At the mBEEF level, PdNi<sub>6</sub> (space group R-3m, no. 166) shows a magnetic moment of 0.69 μB per atom.

At the r²SCAN level, Cu replacing Ni in MnNiZn<sub>6</sub> (space group P4/mmm, no. 123) (site fraction 1/4) shows a density of states within about 0.4 eV of the Fermi level of 0.316 states/eV per atom, a spin polarisation near the Fermi level of -8.77 % and a largest spin moment on one atom of 3.614 μB.